{"compound": "CoNiAl2", "space_group": "P4/mmm", "method": "DFT-r2SCAN", "(Vxx − Vyy)/Vzz at the Al site": 0.84, "magnitude of the Al quadrupole coupling constant [MHz]": 1.33, "highest ν_NQR(Al) [MHz]": 0.362}
{"compound": "trigonal GeLiSbTe3", "space_group": "P3m1, trigonal", "method": "r2SCAN+rVV10", "(Vxx − Vyy)/Vzz at the Sb site": 0.00, "magnitude of the Sb quadrupole coupling constant [MHz]": 36.5, "highest ν_NQR(Sb) [MHz]": 10.9}